Simulation summary

| crystal | space group | functional | result | experiment |
|---|---|---|---|---|
| Th2PN2 | C2/m | r²SCAN | ΔHf -1.74 eV per atom | - |
| Ba3GeO | Pnma | r2SCAN+rVV10 | ΔHf -1.56 eV per atom | - |
| Rb4MoO4(O2) | C2 | r²SCAN | mass per unit volume 3.57 g/cm³; decomposition energy ΔEd (compound minus competing phases) 54 meV atom⁻¹; E_coh per atom 4.14 eV per atom | - |
| MnK3O4 | I-42m | r²SCAN | mass per unit volume 2.69 g/cm³; decomposition energy ΔEd (compound minus competing phases) 68 meV atom⁻¹; E_coh per atom 3.98 eV per atom | MnK3O4 (phase not stated): density = 2.78 g/cm³ |
| AuRbCl3 | I4/mmm | GGA-PBE | total magnetic moment per atom 0.00 Bohr magnetons per atom | - |
| Cr2BeO4 | Fd-3m | r2SCAN+U | bulk modulus B 212 GPa | - |
| Re2CoO8 | Cm | r2SCAN+U | ΔHf -1.72 eV per atom | - |
| CuTh3Sb6 | P4/nmm | r²SCAN | V/N 27.6 Å3/atom | - |
| Ti2Yb2O7 | Fd-3m | r²SCAN | mass per unit volume 7.32 g/cm³; decomposition energy ΔEd (compound minus competing phases) -14 meV atom⁻¹; E_coh per atom 6.47 eV per atom | density = 7310 kg/m³ |
| BeNi8GdSi4 | I4/mcm | r²SCAN | ΔHf -0.62 eV per atom | - |
| VKCl3 | P63/mmc | GGA-PBE | total magnetic moment per atom 0.00 Bohr magnetons per atom | - |
| Au3Pt | R-3m | r2SCAN+rVV10 | ΔHf 0.01 eV per atom | - |